compound & system & theory & remark & ¹⁷O QCC (C_Q) [MHz] & EFG tensor asymmetry \\
\hline
low-density amorphous structure of InGaZnO4 at 5.53 grams per cubic centimetre & O atom (bonded to 1 In, 1 Ga and 1 Zn; to 1 In, 1 Ga and 2 Zn without the defect; 1.81 Å from the defect) at interstitial H (charge -1; as a hydroxyl; nearest metals Zn at 2.3 Å, In at 2.6 Å, Zn at 2.9 Å, In at 2.9 Å and Ga at 2.9 Å) & DFT-r2SCAN & such values missed their lab check; a learned potential made the glass; metals trap two of the electrons, and in HSE06 such forms are almost never as stable as charge +1 & -3.91 & 0.53 \\